Relaxed structures from a DFT study of these cases:
- interstitial P in PtAl2 (Fm-3m); P takes a site of Pt and pushes that atom out
- a neutral Al vacancy in PtAl2 (Fm-3m)
- P trapped at a vacancy of Al in PtAl2 (Fm-3m)
- a neutral Pt vacancy in PtAl2 (Fm-3m)
- P trapped at a vacancy of Pt in PtAl2 (Fm-3m)
- P migration by the interstitial mechanism in PtAl2 (Fm-3m); at rest P takes a site of Pt and pushes that atom out

They can include metastable forms, forms that only their symmetry keeps from distorting, and reference structures, such as a clean host or a free molecule. Many lattices were held, and may come from another functional. Learned potentials proposed many of the starting structures, and made any amorphous part.

A supercell (64 Al, 1 P and 32 Pt atoms), relaxed in r2SCAN:
97
Lattice="0 -11.8049 0 -11.8049 0 0 0 0 -11.8049" pbc="T T T"
Al -10.242 -10.288 -10.289
Al -7.381 -10.329 -10.329
Al -4.514 -10.275 -10.274
Al -1.43 -10.304 -10.303
Al -10.341 -7.364 -10.344
Al -7.381 -7.365 -10.336
Al -4.409 -7.382 -10.344
Al -1.486 -7.383 -10.344
Al -10.341 -4.442 -10.344
Al -7.382 -4.44 -10.337
Al -4.409 -4.425 -10.344
Al -1.486 -4.424 -10.344
Al -10.243 -1.517 -10.29
Al -7.381 -1.477 -10.329
Al -4.514 -1.532 -10.274
Al -1.43 -1.502 -10.303
Pt -11.794 -8.877 -8.877
Pt -2.948 -5.903 -8.86
Pt -11.794 -2.929 -8.877
Pt -2.929 -0.001 -8.909
Pt -5.92 -8.829 -8.827
Pt -8.868 -5.902 -8.846
Pt -5.921 -2.978 -8.827
Pt -8.859 -0.001 -8.847
Al -10.342 -10.345 -7.365
Al -7.383 -10.339 -7.366
Al -4.409 -10.345 -7.38
Al -1.485 -10.345 -7.383
Al -10.354 -7.383 -7.384
Al -7.391 -7.369 -7.369
Al -4.414 -7.375 -7.375
Al -1.469 -7.389 -7.389
Al -10.354 -4.423 -7.384
Al -7.39 -4.438 -7.368
Al -4.414 -4.432 -7.374
Al -1.47 -4.418 -7.389
Al -10.341 -1.462 -7.365
Al -7.383 -1.468 -7.366
Al -4.409 -1.462 -7.38
Al -1.486 -1.462 -7.382
Pt -2.948 -8.861 -5.904
Pt -8.869 -8.847 -5.904
Pt -5.898 -5.904 -5.902
Pt -0.013 -5.903 -5.904
Pt -8.868 -2.96 -5.904
Pt -2.948 -2.946 -5.903
Pt -5.882 -0.001 -5.902
Pt -0.023 -0.001 -5.902
Al -10.342 -10.344 -4.442
Al -7.383 -10.337 -4.441
Al -4.409 -10.345 -4.425
Al -1.486 -10.344 -4.423
Al -10.354 -7.383 -4.424
Al -7.392 -7.369 -4.438
Al -4.413 -7.376 -4.431
Al -1.47 -7.388 -4.419
Al -10.353 -4.424 -4.424
Al -7.391 -4.438 -4.438
Al -4.414 -4.432 -4.432
Al -1.47 -4.419 -4.419
Al -10.341 -1.463 -4.442
Al -7.383 -1.469 -4.441
Al -4.409 -1.462 -4.425
Al -1.486 -1.463 -4.423
Pt -5.921 -8.828 -2.978
Pt -8.868 -5.903 -2.959
Pt -5.921 -2.978 -2.978
Pt -8.858 -0.001 -2.961
Pt -11.795 -8.875 -2.93
Pt -2.949 -5.903 -2.946
Pt -11.795 -2.932 -2.93
Pt -2.928 -0.001 -2.895
Al -10.24 -10.285 -1.522
Al -7.381 -10.329 -1.477
Al -4.514 -10.274 -1.532
Al -1.43 -10.302 -1.503
Al -10.341 -7.364 -1.462
Al -7.382 -7.365 -1.469
Al -4.409 -7.381 -1.461
Al -1.486 -7.382 -1.462
Al -10.341 -4.442 -1.462
Al -7.382 -4.441 -1.468
Al -4.409 -4.425 -1.462
Al -1.486 -4.424 -1.462
Al -10.241 -1.521 -1.52
Al -7.381 -1.477 -1.478
Al -4.514 -1.532 -1.532
Al -1.43 -1.504 -1.503
Pt -2.929 -8.911 -0.001
Pt -8.856 -8.845 0
Pt -5.881 -5.903 0
Pt -0.023 -5.903 0
Pt -8.857 -2.96 0
Pt -2.93 -2.896 0
P -11.565 0.001 -0.007
Pt -5.94 -0.001 -0.001
Pt -3.072 -0.001 0

A supercell (64 Al, 1 P and 32 Pt atoms), relaxed in r2SCAN:
97
Lattice="0 -11.8049 0 -11.8049 0 0 0 0 -11.8049" pbc="T T T"
Pt -2.939 -8.851 -11.795
Pt -2.952 -2.953 -11.795
Pt -8.852 -2.94 -11.795
Pt -8.902 -8.902 -11.658
P -10.439 -10.44 -10.439
Al -7.224 -10.4 -10.4
Al -7.305 -7.305 -10.403
Al -10.4 -7.225 -10.4
Al -4.415 -10.321 -10.322
Al -1.484 -10.32 -10.321
Al -4.427 -7.387 -10.326
Al -1.456 -7.395 -10.327
Al -10.321 -4.415 -10.322
Al -7.387 -4.426 -10.326
Al -4.429 -4.429 -10.314
Al -1.475 -4.421 -10.318
Al -10.32 -1.485 -10.321
Al -7.394 -1.457 -10.328
Al -4.42 -1.476 -10.317
Al -1.479 -1.48 -10.324
Pt -2.939 -11.794 -8.852
Pt -8.902 -11.658 -8.902
Pt -11.657 -8.902 -8.902
Al -8.88 -8.88 -8.88
Pt -2.938 -5.927 -8.857
Pt -11.794 -2.94 -8.852
Pt -5.927 -2.937 -8.857
Pt -5.963 -8.844 -8.844
Pt -8.843 -5.962 -8.844
Al -4.427 -10.326 -7.388
Al -1.455 -10.327 -7.395
Al -4.416 -7.375 -7.376
Al -1.419 -7.428 -7.428
Al -10.325 -4.427 -7.387
Al -7.375 -4.417 -7.376
Al -4.423 -4.423 -7.407
Al -1.477 -4.431 -7.388
Al -10.326 -1.457 -7.395
Al -4.431 -1.477 -7.388
Al -1.477 -1.478 -7.381
Al -7.428 -1.42 -7.428
Al -7.304 -10.404 -7.305
Al -10.403 -7.305 -7.305
Al -7.297 -7.298 -7.298
Al -10.4 -10.401 -7.225
Pt -8.843 -8.844 -5.964
Pt -2.938 -8.857 -5.928
Pt -5.865 -5.866 -5.867
Pt -0.027 -5.882 -5.882
Pt -2.956 -2.957 -5.91
Pt -8.856 -2.938 -5.928
Pt -5.882 -0.027 -5.881
Pt -0.035 -0.035 -5.86
Al -10.321 -10.322 -4.416
Al -7.387 -10.325 -4.428
Al -4.428 -10.314 -4.429
Al -1.476 -10.317 -4.421
Al -10.325 -7.388 -4.428
Al -7.375 -7.375 -4.418
Al -4.423 -7.407 -4.424
Al -1.477 -7.389 -4.432
Al -10.313 -4.429 -4.429
Al -7.406 -4.424 -4.424
Al -4.41 -4.411 -4.411
Al -1.48 -4.419 -4.42
Al -10.317 -1.476 -4.421
Al -7.387 -1.478 -4.431
Al -4.419 -1.481 -4.419
Al -1.499 -1.498 -4.403
Pt -2.953 -11.795 -2.952
Pt -2.956 -5.91 -2.958
Pt -11.795 -2.953 -2.953
Pt -5.909 -2.958 -2.957
Pt -8.851 -11.794 -2.941
Pt -11.794 -8.852 -2.941
Pt -5.928 -8.856 -2.938
Pt -8.857 -5.928 -2.938
Al -10.319 -10.32 -1.486
Al -7.394 -10.327 -1.456
Al -4.421 -10.316 -1.476
Al -1.479 -10.323 -1.48
Al -10.326 -7.395 -1.456
Al -4.431 -7.388 -1.478
Al -1.477 -7.381 -1.478
Al -10.317 -4.421 -1.476
Al -7.388 -4.431 -1.478
Al -4.418 -4.42 -1.481
Al -1.498 -4.404 -1.5
Al -10.323 -1.48 -1.481
Al -7.38 -1.478 -1.478
Al -4.403 -1.5 -1.499
Al -1.467 -1.467 -1.467
Al -7.428 -7.428 -1.42
Pt -5.882 -5.881 -0.027
Pt -0.035 -5.861 -0.035
Pt -5.859 -0.035 -0.036
Pt -0.023 -0.024 -0.024

A supercell (63 Al, 1 P and 32 Pt atoms), relaxed in r2SCAN:
96
Lattice="0 -11.8049 0 -11.8049 0 0 0 0 -11.8049" pbc="T T T"
Pt -5.898 -11.803 -11.803
Pt -2.953 -8.858 -11.804
Pt -11.802 -5.901 -11.802
Pt -8.855 -2.953 -11.803
Al -10.371 -10.372 -10.372
Al -4.384 -4.385 -10.371
Al -7.39 -10.327 -10.326
Al -4.427 -10.328 -10.328
Al -1.472 -10.333 -10.333
Al -10.325 -7.391 -10.325
Al -7.376 -7.379 -10.342
Al -4.428 -7.366 -10.326
Al -1.476 -7.379 -10.329
Al -10.326 -4.429 -10.328
Al -7.364 -4.43 -10.326
Al -1.477 -4.424 -10.333
Al -10.332 -1.473 -10.333
Al -7.377 -1.475 -10.329
Al -4.423 -1.48 -10.333
Al -1.475 -1.476 -10.303
Pt -2.953 -11.804 -8.858
Pt -5.904 -8.852 -8.851
Pt -0.001 -8.859 -8.859
Pt -8.848 -5.906 -8.851
Pt -2.949 -5.896 -8.859
Pt -11.802 -2.954 -8.858
Pt -5.896 -2.95 -8.859
Pt -8.86 -0.001 -8.86
Al -10.325 -10.326 -7.39
Al -7.377 -10.342 -7.379
Al -4.428 -10.327 -7.366
Al -1.476 -10.33 -7.379
Al -10.34 -7.378 -7.378
Al -7.377 -7.379 -7.379
Al -4.414 -7.379 -7.378
Al -1.475 -7.378 -7.377
Al -10.325 -4.431 -7.367
Al -7.378 -4.415 -7.378
Al -4.429 -4.431 -7.39
Al -1.474 -4.427 -7.378
Al -10.328 -1.477 -7.378
Al -7.378 -1.475 -7.378
Al -4.426 -1.476 -7.378
Al -1.475 -1.476 -7.379
Pt -11.802 -11.803 -5.9
Pt -8.849 -8.851 -5.906
Pt -2.949 -8.86 -5.896
Pt -5.905 -5.907 -5.907
Pt 0 -5.896 -5.896
Pt -8.859 -2.951 -5.896
Pt -2.953 -2.953 -5.9
Pt -5.895 -0.001 -5.896
Al -1.472 -1.478 -4.456
Al -4.384 -10.372 -4.385
Al -10.326 -10.328 -4.429
Al -7.365 -10.326 -4.43
Al -1.477 -10.333 -4.424
Al -10.325 -7.367 -4.431
Al -7.378 -7.378 -4.415
Al -4.429 -7.39 -4.43
Al -1.474 -7.378 -4.427
Al -10.37 -4.385 -4.385
Al -7.389 -4.431 -4.43
Al -4.428 -4.43 -4.43
Al -1.473 -4.424 -4.423
Al -10.331 -1.478 -4.423
Al -7.377 -1.476 -4.428
Al -4.422 -1.473 -4.424
Pt -8.854 -11.803 -2.953
Pt -11.802 -8.858 -2.953
Pt -5.896 -8.859 -2.95
Pt -8.86 -5.896 -2.95
Pt -2.953 -5.9 -2.953
Pt -5.897 -2.954 -2.953
Pt -0.041 -2.909 -2.909
Pt -2.908 -0.043 -2.909
Al -10.332 -10.334 -1.473
Al -7.377 -10.329 -1.475
Al -4.423 -10.333 -1.48
Al -1.475 -10.304 -1.475
Al -10.328 -7.379 -1.476
Al -7.378 -7.378 -1.475
Al -4.426 -7.379 -1.475
Al -1.475 -7.379 -1.476
Al -1.474 -4.454 -1.476
Al -10.332 -4.424 -1.477
Al -7.377 -4.428 -1.476
Al -4.423 -4.424 -1.473
Al -10.301 -1.476 -1.477
Al -7.376 -1.476 -1.476
Al -4.451 -1.475 -1.475
P -1.475 -1.475 -1.475
Pt -8.859 -8.86 -0.001
Pt -5.895 -5.897 -0.001
Pt -2.908 -2.909 -0.043
Pt -0.042 -0.043 -0.043

A supercell (64 Al, 1 P and 31 Pt atoms), relaxed in r2SCAN:
96
Lattice="0 -11.8049 0 -11.8049 0 0 0 0 -11.8049" pbc="T T T"
Pt -8.874 -8.874 -11.803
Al -10.298 -10.298 -10.299
Al -7.373 -10.335 -10.335
Al -4.432 -10.335 -10.335
Al -1.506 -10.3 -10.299
Al -10.335 -7.373 -10.335
Al -7.384 -7.385 -10.339
Al -4.421 -7.386 -10.341
Al -1.471 -7.374 -10.335
Al -10.335 -4.431 -10.335
Al -7.385 -4.421 -10.339
Al -4.422 -4.421 -10.339
Al -1.472 -4.432 -10.334
Al -10.296 -1.509 -10.298
Al -7.374 -1.471 -10.335
Al -4.432 -1.471 -10.335
Al -1.509 -1.509 -10.297
Pt -5.902 -8.853 -8.852
Pt 0 -8.877 -8.878
Pt -8.854 -5.903 -8.851
Pt -2.954 -5.904 -8.852
Pt -5.904 -2.953 -8.851
Pt -0.001 -2.93 -8.875
Pt -8.876 0.001 -8.877
Pt -2.929 -0.001 -8.877
Al -10.336 -10.335 -7.374
Al -7.386 -10.341 -7.386
Al -4.42 -10.342 -7.386
Al -1.47 -10.336 -7.375
Al -10.342 -7.387 -7.386
Al -7.382 -7.382 -7.381
Al -4.424 -7.382 -7.38
Al -1.464 -7.387 -7.386
Al -10.342 -4.42 -7.385
Al -7.382 -4.424 -7.381
Al -4.424 -4.424 -7.381
Al -1.465 -4.421 -7.385
Al -10.335 -1.47 -7.375
Al -7.386 -1.464 -7.385
Al -4.42 -1.464 -7.385
Al -1.471 -1.471 -7.374
Pt -8.854 -8.853 -5.903
Pt -2.952 -8.854 -5.904
Pt -5.903 -5.903 -5.902
Pt -0.001 -5.904 -5.903
Pt -8.853 -2.953 -5.904
Pt -2.953 -2.953 -5.903
Pt -5.903 0 -5.903
Pt 0 -0.001 -5.902
Al -10.335 -10.335 -4.431
Al -7.385 -10.341 -4.421
Al -4.421 -10.34 -4.421
Al -1.471 -10.335 -4.431
Al -10.341 -7.386 -4.42
Al -7.382 -7.383 -4.425
Al -4.424 -7.383 -4.425
Al -1.465 -7.386 -4.421
Al -10.34 -4.422 -4.422
Al -7.383 -4.424 -4.425
Al -4.424 -4.425 -4.425
Al -1.466 -4.422 -4.421
Al -10.335 -1.471 -4.431
Al -7.385 -1.465 -4.421
Al -4.421 -1.465 -4.421
Al -1.471 -1.471 -4.431
Pt -5.903 -8.853 -2.953
Pt -8.852 -5.904 -2.954
Pt -2.954 -5.904 -2.954
Pt -5.903 -2.954 -2.954
Pt -0.001 -8.876 -2.929
Pt 0 -2.933 -2.932
Pt -8.875 0 -2.93
Pt -2.931 0 -2.93
Al -10.296 -10.297 -1.51
Al -7.374 -10.335 -1.47
Al -4.432 -10.335 -1.47
Al -1.508 -10.297 -1.508
Al -10.335 -7.374 -1.47
Al -7.385 -7.385 -1.465
Al -4.421 -7.386 -1.464
Al -1.471 -7.374 -1.47
Al -10.334 -4.432 -1.472
Al -7.385 -4.422 -1.466
Al -4.422 -4.422 -1.466
Al -1.472 -4.432 -1.471
Al -10.293 -1.513 -1.513
Al -7.374 -1.472 -1.471
Al -4.432 -1.472 -1.471
Al -1.512 -1.513 -1.512
Pt -2.93 -8.876 0
Pt -5.903 -5.903 0
Pt -0.001 -5.901 -0.001
Pt -8.874 -2.932 0
Pt -2.933 -2.932 0
Pt -5.903 -0.001 -0.001
P 0.001 -0.007 -0.006
